Simulation summary

compound & system & method & remark & lowest-formation-energy charge state across the whole amorphous In3GaZn2O8 band gap [e] \\
\hline
Al on In's site with added H near the interface of amorphous Al2O3 on amorphous In3GaZn2O8 & 2.3 Å into the amorphous In3GaZn2O8 from interface 1 & r2SCAN meta-GGA & one site in one model; shallow levels aren't counted & 1 \\